Computed values

Within ωB97M-V//r²SCAN+rVV10, the ligand transfer O* + CH3COCl → O-CO(CH3)* + Cl*, which hands Cl to a top Zn atom (originally bonded to 3 O) on bare wz-ZnO(10-10) (1.34 nm² surface cell) (remark: not checked against measurements) is found to have an adsorption energy of the unreacted molecule (negative = exothermic) of -0.97 eV, a product energy with respect to the separated reactants of -3.14 eV and a product energy relative to the isolated reactants, at the most favourable site found of -3.24 eV.
the reaction SiH3Cl* → SiH3* + Cl* on Ni/Si-terminated NiSi(111) precovered with 6.9 Cl per nm² (surface cell area 1.16 nm²) was studied in harmonic transition-state theory on RPBE//rev-vdW-DF2 (remark: the surface itself rearranges; the layer rearranges into a higher form than its reference, and a lower one may exist; DFT didn't follow the whole path; the reactant is unbound in this method, so this means little), where its log10(k1/s⁻¹), forward step, T = 200 °C equals -13.9, its log10(k1/s⁻¹), forward step, T = 300 °C equals -9.7 and its log10(k1/s⁻¹), forward step, T = 400 °C equals -6.8.